According to r2SCAN's bands fitted to HSE06's (with spin-orbit coupling), Cu2CdGeTeS3 in Cm has a bandgap of the input band structure (HSE06 with SOC) of 1.21 eV.
According to r2SCAN's bands fitted to HSE06's (with spin-orbit coupling), AlGaCu2S4 in I-4 has a bandgap of the input band structure (HSE06 with SOC) of 2.65 eV.
At the r2SCAN's bands fitted to HSE06's (with spin-orbit coupling) level, SnCaBa in Pnma (temperature: 300, bands: hse06, carriers: electrons, doping: 19) shows a bandgap of the input band structure (HSE06 with SOC) of 0.58 eV.
According to r2SCAN's bands fitted to HSE06's (with spin-orbit coupling), Tl2CdSnTe4 in I-42m has a bandgap of the input band structure (HSE06 with SOC) of 0.68 eV.
According to r2SCAN's bands fitted to HSE06's (with spin-orbit coupling), InZn2AgTe4 in I-4 (temperature: 600, bands: hse06, carriers: electrons, doping: 19) has a bandgap of the input band structure (HSE06 with SOC) of 1.09 eV.
According to r2SCAN's bands fitted to HSE06's (with spin-orbit coupling), CdMg2Se3 in Cc has a bandgap of the input band structure (HSE06 with SOC) of 2.76 eV.
At the r2SCAN's bands fitted to HSE06's (with spin-orbit coupling) level, Cd2HgSe2S in Cmc21 shows a bandgap of the input band structure (HSE06 with SOC) of 1.11 eV.
According to r2SCAN's bands fitted to HSE06's (with spin-orbit coupling), InZnPS in R3m has a bandgap of the input band structure (HSE06 with SOC) of 1.72 eV.
According to r2SCAN's bands fitted to HSE06's (with spin-orbit coupling), PbBe2GeAs4 in I-4 has a bandgap of the input band structure (HSE06 with SOC) of 0.30 eV.
At the r2SCAN's bands fitted to HSE06's (with spin-orbit coupling) level, K2GeSe3 in P-1 shows a bandgap of the input band structure (HSE06 with SOC) of 2.60 eV.
According to r2SCAN's bands fitted to HSE06's (with spin-orbit coupling), schafarzikite-type ZnSb2O4 has a bandgap of the input band structure (HSE06 with SOC) of 3.68 eV.
At the r2SCAN's bands fitted to HSE06's (with spin-orbit coupling) level, AlZnBS4 in I-4 shows a bandgap of the input band structure (HSE06 with SOC) of 4.10 eV.
According to r2SCAN's bands fitted to HSE06's (with spin-orbit coupling), InSc3Se6 in R3 has a bandgap of the input band structure (HSE06 with SOC) of 1.57 eV.
At the r2SCAN's bands fitted to HSE06's (with spin-orbit coupling) level, ZnAlSbTe in R3m shows a bandgap of the input band structure (HSE06 with SOC) of 1.75 eV.
At the r2SCAN's bands fitted to HSE06's (with spin-orbit coupling) level, AlCd2AgS4 in I-42m shows a bandgap of the input band structure (HSE06 with SOC) of 2.50 eV.
At the r2SCAN's bands fitted to HSE06's (with spin-orbit coupling) level, hexagonal GaTe in P63/mmc shows a bandgap of the input band structure (HSE06 with SOC) of 0.48 eV.
According to r2SCAN's bands fitted to HSE06's (with spin-orbit coupling), CdMg3Te4 in P-4m2 has a bandgap of the input band structure (HSE06 with SOC) of 2.50 eV.
At the r2SCAN's bands fitted to HSE06's (with spin-orbit coupling) level, Mo2Te3Se in P3m1 shows a bandgap of the input band structure (HSE06 with SOC) of 0.76 eV.
At the r2SCAN's bands fitted to HSE06's (with spin-orbit coupling) level, In2CaO4 in Fd-3m shows a bandgap of the input band structure (HSE06 with SOC) of 3.56 eV.
At the r2SCAN's bands fitted to HSE06's (with spin-orbit coupling) level, cubic antiperovskite Mg3SbN shows a bandgap of the input band structure (HSE06 with SOC) of 1.27 eV.
According to r2SCAN's bands fitted to HSE06's (with spin-orbit coupling), Bi2OSe2 in C2/m has a bandgap of the input band structure (HSE06 with SOC) of 1.11 eV.
According to r2SCAN's bands fitted to HSE06's (with spin-orbit coupling), alpha-KNO3 in Pnma has a bandgap of the input band structure (HSE06 with SOC) of 5.12 eV.
At the r2SCAN's bands fitted to HSE06's (with spin-orbit coupling) level, ZnCu2GeTeS3 in P1 (temperature: 900, bands: hse06, carriers: electrons, doping: 19) shows a bandgap of the input band structure (HSE06 with SOC) of 1.47 eV.
According to r2SCAN's bands fitted to HSE06's (with spin-orbit coupling), paraelectric Sn2P2S6 has a bandgap of the input band structure (HSE06 with SOC) of 2.19 eV.